Crystal & Space group & Functional & Energy of formation [eV/atom] \\
\hline
YAg$_{6}$Zn$_{6}$ & Immm, orthorhombic & r2SCAN meta-GGA & -0.2 \\
MgTiCo4 & F-43m & r2SCAN meta-GGA & -0.1 \\